DFT results

| Crystal | Symmetry | Case | Method | Remark | Workfunction [eV] |
|---|---|---|---|---|---|
| W2GeSi3 | - | (010) thin film, ~12 Å thick ({110} of the parent tetragonal lattice), outermost Ge replaced by Pd | PBEsol | - | 4.76 |
| NaBi | - | (110) thin film, approximately 12 Å thick, {100} in cubic notation | LDA | - | 3.76 |
| Sc2ZnAl | Fm-3m | (110) surface, 9.4 Å film | LDA | - | 4.05 |
| CoPtAgAl(110) surface | F-43m, cubic | film 8.6 angstroms in thickness | r²SCAN | doubtful | 4.65 |
| CoAgAl2 | - | (110) thin film, ~8 Å thick, indexed on the ordered crystal's axes, outermost Al replaced by In | PBEsol | - | 4.43 |
| TiNbSi2(010) surface | Cmmm, orthorhombic | film 9.0 angstroms in thickness | WC | - | 3.60 |
| BaHg | Pm-3m | (110) surface, 17.3 Å film | LDA | - | 2.81 |
| D019 Ti3Sn | P63/mmc | (0001) surface, 7.0 Å film | LDA | - | 4.48 |
| Hf2CN(11-20) surface | R-3m, rhombohedral | film 4.8 angstroms in thickness | PBEsol | - | 3.62 |
| WAl4(110) surface | I4/m, tetragonal | film 4.6 angstroms in thickness | BLYP | - | 3.32 |
| AgIn(100) surface | C2/m, monoclinic | film 14.3 angstroms in thickness | PBEsol | doubtful: the cells may differ in a second way, such as a distortion that only some of them made, so their differences needn't come from the stated change | 4.19 |
| TiMoSi4(001) surface | P2/c, monoclinic | film 11.8 angstroms in thickness | PBE | - | 4.75 |
| CoNiSi4(100) surface | Pmmn, orthorhombic | film 5.6 angstroms in thickness | PBEsol | - | 4.97 |
| W3Ge2Si4(100) surface | C2/m, monoclinic | film 11.8 angstroms in thickness | PBE | - | 4.55 |
| HfTiGe2Si2(110) surface | F222, orthorhombic | film 8.6 angstroms in thickness | LDA | - | 4.26 |
| TiNbRu2(110) surface | P4/mmm, tetragonal | film 8.6 angstroms in thickness | r²SCAN | - | 4.53 |
| In2AlNSb2 | I-4m2 | (100) surface, 8.2 Å film | PBEsol | - | 4.30 |
| KNi2Se2 | I4/mmm | (101) surface, 3.7 Å film | r²SCAN | - | 4.39 |
| rock-salt SnSb | Fm-3m | (001) surface, 15.2 Å film | PBEsol | - | 4.26 |
| TaN | - | (10-10) thin film, thickness of about 8 Å, with substitution of the outermost Ta by Hf | PBEsol | - | 3.87 |
| Bi3SbS6 | - | Pb_{Bi} defect (site 2 of 3) in a sheet, 1 of 6 replaced | PBEsol | doubtful | 6.03 |
| PdAuSn8 | C222 | (010) surface, 11.6 Å film | PBEsol | - | 4.09 |
| CoNiSi2(001) surface | P2_1, monoclinic | film 4.4 angstroms in thickness | r²SCAN | - | 4.78 |
| Pb2SSe(11-20) surface | R-3m, rhombohedral | film 6.5 angstroms in thickness | MS2 | - | 4.35 |